{"compound": "Cd4TeSe3", "space_group": "Pmm2", "system": "In on Cd's site, site 1a at 0 0 0, in the growth that favours it most", "method": "r²SCAN+rVV10 with HSE06 band edges", "E_form (EF at midgap) [eV]": -0.31}
{"compound": "MgCu₂SiTeSe₃", "space_group": "Cm", "system": "F_Te center, defect formation energy minimized over growth conditions", "method": "r²SCAN with HSE06 band edges", "E_form (EF at midgap) [eV]": 2.07}
{"compound": "magnesium cadmium zinc oxide Mg₆CdZnO₈", "space_group": "P4/mmm", "system": "In_Cd center, defect formation energy minimized over growth conditions", "method": "r²SCAN with HSE06 band edges", "remark": "further charges may be stable", "E_form (EF at midgap) [eV]": -0.27}
{"compound": "barium strontium arsenide BaSr₂As₂", "space_group": "P-3m1", "system": "V_As center, defect formation energy minimized over growth conditions", "method": "r²SCAN+rVV10 with HSE06 band edges", "remark": "further charges may be stable", "E_form (EF at midgap) [eV]": 1.07}
{"compound": "α-SnS", "space_group": "Pnma", "system": "Sn vacancy, in the growth that favours it most", "method": "r²SCAN+rVV10 with HSE06 band edges", "remark": "further charges may be stable", "E_form (EF at midgap) [eV]": 0.67}
{"compound": "gallium telluride Ga₂Te₃", "space_group": "Cc", "system": "Te_Ga center, Wyckoff site 4a, (x, y, z) = (0.03, 0.25, 0.5), atomic chemical potentials minimizing the defect formation energy", "method": "r²SCAN+rVV10 with HSE06 band edges", "E_form (EF at midgap) [eV]": 1.17}
{"compound": "Bi₁₀O₂₄Se₃", "space_group": "C2", "system": "F_O center, Wyckoff position 4c at (0.22, 0.28, 0.31), chemical potentials set by the host's decomposition phases", "method": "r²SCAN with HSE06 band edges", "E_form (EF at midgap) [eV]": 0.24}
{"compound": "MgSiP2", "space_group": "Pna21", "system": "Si on Mg's site, in the growth that favours it most", "method": "r²SCAN with HSE06 band edges", "remark": "further charges may be stable", "E_form (EF at midgap) [eV]": 1.28}